Simulation summary

Pb3CuO4 [Cmcm]; r2SCAN+rVV10; volume 20.2 Å^3/atom
SbP₃O₉ [Cc]; DFT (r2SCAN); avg. Bader vol. (Sb) 18.1 Å³; avg. Bader vol. (P) 2.9 Å³; avg. Bader vol. (O) 16.7 Å³